{"compound": "IrCu intermetallic", "space_group": "P-6m2, No. 187", "system": "(11-20) facet, 4.0 Å thick film", "method": "PBEsol", "specific surface energy [J/m^2]": 2.57}
{"compound": "CsRbI2", "space_group": "R-3m", "system": "(11-20) surface, 8.1 Å film", "method": "revPBE", "remark": "doubtful: it includes the strain energy of another functional's geometry", "specific surface energy [J/m^2]": 0.16}
{"compound": "hafnium titanium vanadium nitride HfTi2V2N5", "space_group": "Immm, No. 71", "system": "(001) facet, 7.5 Å thick film", "method": "PBEsol", "specific surface energy [J/m^2]": 2.87}
{"compound": "Cu2Sb", "space_group": "P4/nmm", "system": "(001) surface, 12.3 Å film", "method": "PBE", "specific surface energy [J/m^2]": 0.45}
{"compound": "Ti7C2N5", "space_group": "C2/m", "system": "(100) surface, 9.4 Å film", "method": "RPBE", "specific surface energy [J/m^2]": 1.86}
{"compound": "Au3Ag2 intermetallic", "space_group": "Immm, No. 71", "system": "(001) facet, 7.2 Å thick film", "method": "PBE", "remark": "doubtful: it includes the strain energy of another functional's geometry", "specific surface energy [J/m^2]": 1.04}
{"compound": "wurtzite AlAs (10-10) surface", "system": "13.9 Å thick film", "method": "LDA", "remark": "doubtful: it includes the strain energy of another functional's geometry", "specific surface energy [J/m^2]": 0.81}
{"compound": "HfTaO4", "space_group": "P4/mmm", "system": "(101) surface, 5.8 Å film", "method": "PBEsol", "specific surface energy [J/m^2]": 1.07}
{"compound": "potassium zinc arsenide K4ZnAs2", "space_group": "R-3m, No. 166", "system": "(11-20) facet, 8.5 Å thick film", "method": "PET-OMAD-S+D3(BJ) (machine-learned potential)", "specific surface energy [J/m^2]": 0.47}
{"compound": "AuCuAl4", "space_group": "Cmme", "system": "(110) surface, 11.0 Å film", "method": "PBEsol", "specific surface energy [J/m^2]": 1.04}
{"compound": "NbWMo intermetallic", "space_group": "P3m1, No. 156", "system": "(11-20) facet, 9.0 Å thick film", "method": "SevenNet-l3i5 (machine-learned potential)", "specific surface energy [J/m^2]": 2.54}
{"compound": "ZnMgSSe (11-20) surface", "space_group": "P3m1, No. 156", "system": "8.1 Å thick film", "method": "revPBE+D3(BJ)", "remark": "doubtful: it includes the strain energy of another functional's geometry", "specific surface energy [J/m^2]": 0.60}
{"compound": "indium aluminum arsenide In2AlAs3", "space_group": "Imm2, No. 44", "system": "(100) facet, 4.2 Å thick film", "method": "LDA", "remark": "doubtful: it includes the strain energy of another functional's geometry", "specific surface energy [J/m^2]": 0.61}
{"compound": "lanthanum iron silicide LaFeSi", "space_group": "P4/nmm, No. 129", "system": "(101) facet, 10.5 Å thick film", "method": "PBEsol", "remark": "doubtful", "specific surface energy [J/m^2]": 1.50}
{"compound": "ordered Zr0.8Ti0.2C (100) surface", "space_group": "C2/m, No. 12", "system": "9.5 Å thick film", "method": "PET-MAD-S 1.6 (machine-learned potential)", "specific surface energy [J/m^2]": 3.86}
{"compound": "PdNi5", "space_group": "C2/m", "system": "(100) surface, 3.8 Å film", "method": "PBEsol", "specific surface energy [J/m^2]": 2.50}
{"compound": "niobium oxide NbO2", "space_group": "C2/m, No. 12", "system": "(001) facet, 6.3 Å thick film", "method": "PET-OMAD-S (machine-learned potential)", "specific surface energy [J/m^2]": 1.01}
{"compound": "Ga2AlP3", "space_group": "P3m1", "system": "(11-20) surface, 7.7 Å film", "method": "PBE+D3", "specific surface energy [J/m^2]": 0.97}
{"compound": "lead cadmium telluride PbCdTe2", "space_group": "R-3m, No. 166", "system": "(11-20) facet, 8.8 Å thick film", "method": "LDA", "remark": "doubtful: it includes the strain energy of another functional's geometry", "specific surface energy [J/m^2]": 0.38}
{"compound": "sodium iron fluoride NaFeF3", "space_group": "Cmcm, No. 63", "system": "(110) facet, 9.0 Å thick film", "method": "PET-OMat-S (machine-learned potential)", "specific surface energy [J/m^2]": 0.59}
{"compound": "CuPt-ordered GaAs0.5Sb0.5 (11-20) surface", "system": "6.4 Å thick film", "method": "PET-OMAD-S (machine-learned potential)", "specific surface energy [J/m^2]": 0.54}
{"compound": "alpha-Rh2O3 (0001) surface", "system": "9.3 Å thick film", "method": "PBEsol", "remark": "doubtful: it includes the strain energy of another functional's geometry", "specific surface energy [J/m^2]": 1.50}
{"compound": "polar orthorhombic HfO2 (100) surface", "space_group": "Pca21, No. 29", "system": "5.2 Å thick film", "method": "PBE", "remark": "doubtful: it includes the strain energy of another functional's geometry", "specific surface energy [J/m^2]": 1.13}
{"compound": "delafossite CoPdO2 (11-20) surface", "space_group": "R-3m, No. 166", "system": "4.3 Å thick film", "method": "PBEsol", "remark": "doubtful: it includes the strain energy of another functional's geometry", "specific surface energy [J/m^2]": 1.76}